1. RbCoFeCl6 (rubidium cobalt iron chloride) [C2]: r2SCAN+U+rVV10 CBM effective mass 28.00 mₑ
2. KBaMnH6 (potassium barium manganese hydride) [F-43m]: r2SCAN NN Mn–H separation 1.66 Å, NN Ba–H separation 2.83 Å, NN K–H separation 2.83 Å
3. CaCoRuP2 (calcium cobalt ruthenium phosphide) [I-4m2], recoil-free γ-ray resonance absorption by ruthenium-99: r2SCAN isomer shift at Ru nuclei with respect to a metallic Ru absorber -0.27 mm/s, quadrupolar coupling constant at the Ru nucleus 0.17 mm/s, principal component of the electric field gradient at the ruthenium site 2.15 ×10²¹ V/m², asymmetry parameter of the electric field gradient at Ru 0.00
4. Mg4Pd2InGa intermetallic [P-6m2]: r2SCAN average net Bader charge per Mg atom 1.48 e, average net Bader charge per Pd atom -2.58 e, average net Bader charge per In atom -0.36 e, average net Bader charge per Ga atom -0.42 e
5. Mo5Cr [Cmmm]: r2SCAN formation enthalpy 0.09 eV per atom
6. B4FKO6 [Cc]: HSE06 calculated E_g 7.97 eV
7. Mg3Au [P-3c1]: r2SCAN plasma frequency 5.23 eV, RMS Fermi velocity 8.89 ×10⁵ m/s, ρλ 17.1 ×10⁻¹⁶ Ω m², min. plasma freq. 4.50 eV, ħω_p (max) 5.56 eV, product of bulk resistivity and mean free path (ρ_0λ) along the optimal axis 15.7 ×10⁻¹⁶ Ω m²
8. TaNb5W4 intermetallic [P4/mmm]: r2SCAN absorption cross section per particle volume (C_abs/V) for a small sphere immersed in water, 400 to 700 nm 12 μm²/μm³, absorption cross section per particle volume (C_abs/V) for a small sphere immersed in water, 700 to 1350 nm 4.6 μm²/μm³
9. ZrFeSi (zirconium iron silicide) [P4/nmm]: r2SCAN unscreened Drude plasma energy 3.55 eV, smallest principal Drude plasma energy ħω_p 3.37 eV, position of the lowest plasmon resonance 18.04 eV, −Re(ε)/Im(ε) at a wavelength of 633 nm 0.01, α_s (opaque sample) 46 %, luminous transmittance T_lum for a 10 nm thin film 29 %
10. TaNbB4 (tantalum niobium boride) [Immm]: r2SCAN plasma frequency 8.13 eV, RMS Fermi velocity 8.47 ×10⁵ m/s, ρλ 6.77 ×10⁻¹⁶ Ω m², min. plasma freq. 7.60 eV, ħω_p (max) 8.58 eV, product of bulk resistivity and mean free path (ρ_0λ) along the optimal axis 6.09 ×10⁻¹⁶ Ω m²
11. La6RhS2Se3 [C2/m]: r2SCAN+rVV10 elastic modulus c46 -9.9 GPa
12. MgCoCr4O8 (magnesium cobalt chromium oxide) [I-4m2]: r2SCAN+U average net Bader charge per Mg atom 1.75 e, average net Bader charge per Co atom 1.37 e, average net Bader charge per Cr atom 1.85 e, average net Bader charge per O atom -1.32 e